DFT results

detailed balance with unit sticking on optB88-vdW//rev-vdW-DF2 predicts that AlCpCl2 adsorbed on Al/Ni-terminated NiAl(110) (remark: the same calculation in rev-vdW-DF2 missed its lab check on binding energies) has a log10 of the desorption rate constant in s⁻¹ (200 °C) of -1.2, a log10 of the desorption rate constant in s⁻¹ (300 °C) of 2.0 and a log10 of the desorption rate constant in s⁻¹ (400 °C) of 4.2.
detailed balance with unit sticking on rev-vdW-DF2 predicts that the Al(N(CH3)2)2Cl adsorbate on the (111) face of Al3Sc terminated by aluminum and scandium (remark: this method missed its lab check on binding energies) has a log10 of the desorption rate constant in s⁻¹ (200 °C) of -2.5, a log10 of the desorption rate constant in s⁻¹ (300 °C) of 1.3 and a log10 of the desorption rate constant in s⁻¹ (400 °C) of 3.9.
detailed balance with unit sticking on r2SCAN+rVV10//rev-vdW-DF2 gives SiCl3N(CH3)2 adsorbed on Si-terminated CoSi2(111) (remark: the same calculation in rev-vdW-DF2 missed its lab check on binding energies) a log10 of the desorption rate constant in s⁻¹ (200 °C) of 11.2, a log10 of the desorption rate constant in s⁻¹ (300 °C) of 12.2 and a log10 of the desorption rate constant in s⁻¹ (400 °C) of 13.0.
detailed balance with unit sticking on RPBE//rev-vdW-DF2 predicts that ZnI2 on the (110) surface of molybdenum (remark: the same calculation in rev-vdW-DF2 missed its lab check on binding energies; a bond is so stretched that an adsorbate may be little more than its pieces; some starts fell apart, so it may be short-lived) has a log10 of the desorption rate constant in s⁻¹ (200 °C) of -7.7, a log10 of the desorption rate constant in s⁻¹ (300 °C) of -3.6 and a log10 of the desorption rate constant in s⁻¹ (400 °C) of -0.7.
detailed balance with unit sticking on RPBE//rev-vdW-DF2 gives Cu(Me-amd) adsorbed on Cu(111) (Me-amd: N,N'-dimethylacetamidinate) (remark: the same calculation in rev-vdW-DF2 missed its lab check on binding energies) a log10 of the desorption rate constant in s⁻¹ (200 °C) of 5.0, a log10 of the desorption rate constant in s⁻¹ (300 °C) of 7.5 and a log10 of the desorption rate constant in s⁻¹ (400 °C) of 9.3.
detailed balance with unit sticking on optB88-vdW//rev-vdW-DF2 predicts that adsorbed CH3NH2 on the Si-terminated (011) surface of MnP-type RhSi (axis convention b < a < c) (remark: the same calculation in rev-vdW-DF2 missed its lab check on binding energies) has a log10 of the desorption rate constant in s⁻¹ (200 °C) of 2.3, a log10 of the desorption rate constant in s⁻¹ (300 °C) of 4.7 and a log10 of the desorption rate constant in s⁻¹ (400 °C) of 6.4.
detailed balance with unit sticking on rev-vdW-DF2 predicts that adsorbed MoOBr2 on Si-terminated tetragonal MoSi2(112) (remark: this method missed its lab check on binding energies; some starts fell apart, so it may be short-lived) has a log10 of the desorption rate constant in s⁻¹ (200 °C) of -25.7, a log10 of the desorption rate constant in s⁻¹ (300 °C) of -17.9 and a log10 of the desorption rate constant in s⁻¹ (400 °C) of -12.5.
detailed balance with unit sticking on rev-vdW-DF2 gives SiCl3I* on Si-terminated NiSi2(111) (remark: this method missed its lab check on binding energies) a log10 of the desorption rate constant in s⁻¹ (200 °C) of 12.1, a log10 of the desorption rate constant in s⁻¹ (300 °C) of 12.8 and a log10 of the desorption rate constant in s⁻¹ (400 °C) of 13.3.
detailed balance with unit sticking on rev-vdW-DF2 gives surface-bound Al(CH3CH(CH2)CH3)F2 on RhAl (110), Al/Rh-terminated (remark: this method missed its lab check on binding energies) a log10 of the desorption rate constant in s⁻¹ (200 °C) of -2.5, a log10 of the desorption rate constant in s⁻¹ (300 °C) of 1.1 and a log10 of the desorption rate constant in s⁻¹ (400 °C) of 3.6.
detailed balance with unit sticking on rev-vdW-DF2 predicts that cyclo[CH2CH2CH2CH2CH2] adsorbed on Si-terminated C49-TiSi2(021) (axes a < c < b) (remark: this method missed its lab check on binding energies) has a log10 of the desorption rate constant in s⁻¹ (200 °C) of 12.0, a log10 of the desorption rate constant in s⁻¹ (300 °C) of 12.6 and a log10 of the desorption rate constant in s⁻¹ (400 °C) of 12.9.
detailed balance with unit sticking on optB88-vdW//rev-vdW-DF2 gives cyclo[C(CH2CH3)(SiCl3)CHCHCHCH]/CsCl-type RuSi(110) (Ru/Si termination) (remark: the same calculation in rev-vdW-DF2 missed its lab check on binding energies) a log10 of the desorption rate constant in s⁻¹ (200 °C) of 10.0, a log10 of the desorption rate constant in s⁻¹ (300 °C) of 11.6 and a log10 of the desorption rate constant in s⁻¹ (400 °C) of 12.7.
detailed balance with unit sticking on optB88-vdW//rev-vdW-DF2 predicts that CO adsorbed on Ru(0001) (remark: the same calculation in rev-vdW-DF2 missed its lab check on binding energies) has a log10 of the desorption rate constant in s⁻¹ (200 °C) of -4.8, a log10 of the desorption rate constant in s⁻¹ (300 °C) of -1.3 and a log10 of the desorption rate constant in s⁻¹ (400 °C) of 1.1.